Calculated properties

| Formula | Space group | Method | Calculated smallest direct gap [eV] |
|---|---|---|---|
| Mg2In2S3Te2 | P-3m1 | HSE06+D3(BJ) | 2.318 |